Calculated properties

With SevenNet-0 (machine-learned potential), we obtain for Ca₂LiAl₃ (C2/m) an energy of mixing from CaAl2 and CaLi2 in the Fd-3m structure of -15.80 meV/atom.